Calculated properties

We ran r2SCAN+rVV10 on the (-113) surface of Ca4TiN4 (P-1) and found that its ionization potential (IP) is 2.95 eV.